Formula, Space group, Case, Theory, Remark, Result
rock-salt MgO with 1 Be for Mg in 16 formula units, -, "(001) film at -2% biaxial strain, space group Cm, pseudocubic axes a ≤ b, single domain at 0 K and fixed strain", PBEsol, "not checked against measurements; r2SCAN+rVV10 misses the rise in permittivity seen in real (Be,Mg)O films", "secant permittivity along the film normal between ±1 MV/cm 12.8; P_ind normal to the film (E = 1 MV/cm, stiffer sense) 1.05 μC/cm²; energy-storage density W at 1 MV/cm normal to the film in the stiffer sense 0.52 J/cm³"
bare Ru(0001), -, "Hf(NO3)4 adsorbed on a full inhibitor layer of aniline (bound by aniline → C6H6N* + ½ H2; 1.9 per nm²), 1.57 nm² cell", transition-state theory on r2SCAN+rVV10, not checked against measurements; with estimated vibrations, Arrhenius parameter Ea of molecular desorption at 250 °C 3.63 eV; log10 of the frequency factor for molecular desorption in s⁻¹ at 250 °C 18.8; log10 k_des (k_des in s⁻¹) for desorption of the intact molecule at 150 °C -24.5; log10 k_des (k_des in s⁻¹) for desorption of the intact molecule at 250 °C -16.2; log10 k_des (k_des in s⁻¹) for desorption of the intact molecule at 350 °C -10.6
α-SnO, -, "Ta_i, with the pure elements as reservoirs", HSE06, an unsure finite-size correction; a lower state may be missing; a hybrid suits this metal reservoir poorly; not checked against measurements, defect formation energy E^f for a mid-gap Fermi level 2.18 eV; q minimizing the formation energy E_f(q) at EF = Eg/2 above the VBM 2 e; formation energy at the VBM for charge state +3 1.80 eV; formation energy at the VBM for charge state +2 1.84 eV; formation energy at the VBM for charge state +1 2.03 eV; formation energy at the VBM for charge state 0 2.25 eV
(111)-oriented TiN with O on every N site of the next growth layer and H attached to one of every three such O atoms, -, "F atom (bonded to Ti of the surface) of adsorbed atomic F, coverage 1.08 per nm²", r2SCAN ΔSCF on r2SCAN+rVV10 geometries, "its lab check passed, but had no case like this; an idealized termination; a bond of the surface opens; the hole is probably overscreened in this small cell", binding energy Eb of the fluorine 1s level with respect to the Fermi energy after calibration to one experimental line 685.30 eV
"InGaZnO4 (amorphous, 6.9 surface OH per nm²)", -, "Si atom (in C3H9Si; bonded to 3 C, and to O of the surface) of the adsorbed product of the step O-H* + SiMe3(NMe2) → O-SiMe3* + HNMe2, coverage 0.86 per nm²", HSE06 ΔSCF on r2SCAN+rVV10 geometries, "its lab check passed, but had no case like this; one small patch, and a learned potential made the glass; the surface is metastable, as it has a lower form; the product may have lower forms", "Si 2p3/2 binding energy (referenced to the vacuum level of the adsorbate-free surface, calibrated to one measured line) 105.23 eV"
AlN, "P63mc, no. 186", "antimony on a nitrogen site at an I2-type (0001) stacking fault, charge 0", HSE06 on r2SCAN geometries, not checked against measurements, segregation energy at the site closest to the fault plane (negative = bound) -0.445 eV
CH3C* + O* → CH2C* + OH* on Pt(111), -, -, harmonic transition-state theory on r2SCAN+rVV10//rev-vdW-DF2, the same calculation in rev-vdW-DF2 missed its lab check on barriers, "log10(kf/s⁻¹) at 200 °C, per site at unit coverages -2.6; log10(kf/s⁻¹) at 300 °C, per site at unit coverages 0.1; log10(kf/s⁻¹) at 400 °C, per site at unit coverages 2.1; log10(k_rev/s⁻¹) at 300 °C, per site at unit coverages 3.2"
"p(2×1)-O/Mo(110) (0.5 ML, threefold hollow)", -, "surface O atom (bonded to 3 Mo, and to W of the adsorbate; 0.1 Å above the adsorbate-free surface's top heavy atom) beside reacted W(CO)6 (split into C5O5W (on Mo and O) and CO (on Mo)), coverage 0.89 per nm²", r2SCAN on r2SCAN+rVV10 geometries, other products may be lower, "O Bader charge (ground state) -1.18 e; net Bader charge of the core-ionized oxygen atom, core-hole charge included -0.80 e"
elementary step CH2N* + * → CH2* + N* on Al3Ta(110) with Al termination, -, -, r2SCAN+rVV10//rev-vdW-DF2, the same calculation in rev-vdW-DF2 missed its lab check, forward activation barrier from the adsorbed reactant 1.27 eV
Br-loss channel forming CFClI⁻ in DEA to gaseous CFClBrI, -, -, B2GP-PLYP-D3(BJ)//ωB97X-D3(BJ), not checked against measurements, reaction threshold energy from thermochemistry at 0 K 0.21 eV
BN, F-43m, "interstitial N, charge +1, spin 1, about D2d symmetry, nucleus: N with 4 B at 1.52 to 1.58 Å, 2.25 Å from the atom with the most spin, mean of 8 alike", HSE06, "the sign means little, as η is near 1", e²Qq/h (¹⁴N) -0.52 MHz; asymmetry parameter of the electric-field-gradient (EFG) tensor 0.91
Cl-covered Si(001)-2×1, -, "reaction Ge2H6(g) + Cl* → GeH3* + GeH3Cl(g) (exchange with a surface group; the two bonds swap partners) at a surface Ge atom next to Si, 2.36 nm² cell", ωB97M-V//r2SCAN+rVV10, not checked against measurements; includes a rearrangement after desorption, desorption energy of the gaseous product 0.10 eV
m-HfO2, -, "As_Hf, charge 0, spin 1/2, about C1 symmetry, nucleus: As with 3 O at 1.79 to 1.81 Å, part of the defect and with the most spin", r2SCAN on HSE06 geometries, this charge is never the stable one; the isotropic part lacks core polarization; in a test radical the isotropic part was over 25% off the all-electron value, "A_iso(⁷⁵As) 4694 MHz; b(⁷⁵As) (anisotropic hf term, A∥ = a + 2b) 81.0 MHz"
gas-phase reaction Cr(Me-amd)3 + H2O → Cr(OH)(Me-amd)2 + HMe-amd, -, "Me-amd: N,N'-dimethylacetamidinato", r2SCAN-D4//PBE0-D3(BJ), not checked against measurements, reaction enthalpy at 298 K 67.9 kJ/mol
appearance of Br⁺ from gaseous SnFBr2 under electron impact (co-products: SnFBr + 2 e⁻), -, -, ωB97M-V//ωB97X-D3(BJ), not checked against measurements, reaction threshold energy from thermochemistry at 0 K 12.92 eV
the reaction CH2OH* → CH2* + OH* on Ni/Si-terminated NiSi(010) (axes b < a < c), -, -, harmonic transition-state theory on optB88-vdW//rev-vdW-DF2, the same calculation in rev-vdW-DF2 missed its lab check on barriers, "log10 of the forward rate coefficient in s⁻¹ at 200 °C 9.7; log10 of the forward rate coefficient in s⁻¹ at 300 °C 10.4; log10 of the forward rate coefficient in s⁻¹ at 400 °C 10.9; log10(k_rev/s⁻¹) at 300 °C, per site at unit coverages -3.1"
Pca2₁ Hf0.25Zr0.75O2 with 6.25% Ce on the cation sites, -, "stress-free, one quasi-random Zr23Hf7Ce2O64 cell", r2SCAN+rVV10, -, effective coordination number around Ce 6.7; average bond length of Ce 2.264 angstrom; effective coordination number around Zr 6.8; average bond length of Zr 2.148 angstrom; effective coordination number around Hf 6.8; average bond length of Hf 2.136 angstrom
bare TiSi2(001) in the C54 phase, -, "reaction Hf(NMe2)4 → C8H23HfN4* + H* (by C-H scission; Hf(NMe2)4 = tetrakis(dimethylamido)hafnium) at a full inhibitor layer of butylphosphonic acid (bound by BuPO3H2 → PC4H10O3* + H*; 3.8 per nm²), less one molecule per cell,, 1.57 nm² cell", optB88-vdW//r2SCAN+rVV10, not checked against measurements; the slab has a lower form, "energy of the transition state with respect to the separated reactants -0.03 eV; activation barrier relative to the adsorbed state 1.23 eV; increase in TS energy caused by the inhibitor, relative to the uninhibited surface, each at its best site 2.28 eV; reaction energy to the adsorbed products, relative to the separated reactants -0.55 eV"
"CH3NC(CH3)NCH2(ads) on Al-terminated CuAl2(001), θ phase", -, -, optB88-vdW//rev-vdW-DF2, the same calculation in rev-vdW-DF2 missed its lab check on binding energies, Gibbs free energy change on adsorption (harmonic) at 200 °C and 10 Pa -2.05 eV; Gibbs free energy change on adsorption (harmonic) at 300 °C and 10 Pa -1.75 eV; Gibbs free energy change on adsorption (harmonic) at 400 °C and 10 Pa -1.45 eV
MoSi2, I4/mmm, "C11b structure, in shear on (001) along [110], other stresses relaxed", r²SCAN, -, stiffness of the softest long-wavelength acoustic mode at a shear strain of 21% 51.5 GPa
amorphous SiO2 with 4.1 OH per nm², -, "surface O atom (bonded to Si, and to C of the adsorbate; 2.2 Å below the adsorbate-free surface's top heavy atom) beside reacted C2H4 (inserted into a surface Si-O bond), coverage 0.69 per nm²", r2SCAN on r2SCAN+rVV10 geometries, "one small patch, and a learned potential made the glass; the surface is metastable, as it has a lower form; other products may be lower", "O Bader charge (ground state) -1.39 e; net Bader charge of the core-ionized oxygen atom, core-hole charge included -0.78 e"
reaction Ir(C2H4)2(Cp)* → Ir(C2H4)2* + (Cp)* on Al/Ir-terminated IrAl(110), -, -, RPBE//rev-vdW-DF2, this method puts whole depositions too far uphill, "surface reaction energy ΔE, each adsorbate in its own cell -1.17 eV"
gas-phase dissociative electron attachment e⁻ + LuMe2 → LuMe + CH3⁻, -, -, r2SCAN-D4//ωB97X-D3(BJ), not checked against measurements, reaction threshold energy from thermochemistry at 0 K 2.45 eV
"acetic acid adsorbed on θ-TaN(0001), with a full layer of NH in the places of the next N", -, "coverage 1.12 per nm², intact", r2SCAN+rVV10, an idealized termination, adsorption-induced deformation energy of the surface 0.11 eV; adsorbate distortion energy 0.03 eV; interaction energy between the deformed adsorbate and the deformed surface -0.68 eV; change in nonlocal dispersion energy on adsorption -0.21 eV
bixbyite In2O3, -, "Mg_In, charge +1, spin 1, on the In site with 6 O at a mean 2.19 Å, about C1 symmetry, nucleus: In with 6 O at 2.13 to 2.20 Å, 2.2 Å from the atom with the most spin", DD-PBE0 on HSE06 geometries, "a lower, rearranged state exists", NQCC of ¹¹⁵In -96.7 MHz; ∫(ρ↑ − ρ↓) dV over the atom's Voronoi cell -0.009 electrons
polar orthorhombic (Pca21) ZrO2 with Ca on 3.12% of the cation sites and Nb on 6.25% of the cation sites, -, "stress-free, one quasi-random Zr29Nb2CaO64 cell, single domain, axis 1 the long one and 3 along the polarization as counted from fluorite", LDA, not checked against measurements, piezoelectric tensor element e33 -1.74 C/m²; piezoelectric tensor element e31 -1.30 C/m²; piezoelectric tensor element e32 -1.71 C/m²; piezoelectric tensor element e15 -0.18 C/m²; piezoelectric tensor element e24 0.82 C/m²
Al on Ga's site with added H near the interface of amorphous HfO2 on amorphous InGa3Zn2O8, -, 1.1 Å into the amorphous InGa3Zn2O8 from interface 1, TASK, one site in one model; one charge is only metastable; the same calculation in HSE06 missed its lab check, "Et − Ev (+1/-1), a-InGa3Zn2O8 3.38 eV"
the gas-phase dissociative ionization e⁻ + In(tBu)3 → In(tBu)2⁺ + tBu + 2 e⁻, -, -, PBE0-D3(BJ)//ωB97X-D3(BJ), not checked against measurements, reaction threshold energy from thermochemistry at 0 K 7.35 eV
gas-phase reaction RuCpH(CO)2 → RuCpH(CO) + CO, -, -, a collision-limit estimate on PBE0-D3(BJ), not checked against measurements, common logarithm of an upper bound on the high-pressure-limit rate constant in s⁻¹ at 200 °C -9.9; common logarithm of an upper bound on the high-pressure-limit rate constant in s⁻¹ at 300 °C -5.0; common logarithm of an upper bound on the high-pressure-limit rate constant in s⁻¹ at 400 °C -1.5
"N–Zr pair (neutral atoms, isolated)", -, "lowest electronic state found, relative to the separate atoms", scalar-relativistic r2SCAN, not checked against measurements, pair potential V(r) at r = 0.45 Å 803.2 eV; pair potential V(r) at r = 0.5 Å 597.0 eV; pair potential V(r) at r = 0.6 Å 345.3 eV; pair potential V(r) at r = 0.7 Å 201.1 eV
Ga/Nb-substituted SrHfO3 in the perovskite structure (1 Hf-site Ga and 1 Hf-site Nb per 8 f.u.), -, "lowest arrangement found, stress-free, space group P-1, pseudocubic axes a ≤ b ≤ c", LDA, the same calculation in PBEsol on the r2SCAN+rVV10 structure missed its lab check, electronic dielectric constant along a 4.58; bb component of the electronic dielectric tensor 4.59; c-axis electronic dielectric constant 4.57
amorphous Ga-Zn oxide (Ga:Zn = 1:5), -, "O atom (bonded to 1 Ga and 2 Zn; 3.52 Å from the defect) at an O vacancy holding one H (charge +1; as H on metal; the missing O was bonded to 4 Zn; nearest metals Zn at 1.8 Å, Zn at 1.9 Å, Zn at 1.9 Å, Zn at 2.7 Å and Ga at 3.8 Å)", HSE06 on r2SCAN geometries, such values missed their lab check; a learned potential made the glass, ¹⁷O quadrupole coupling constant (C_Q) -4.50 MHz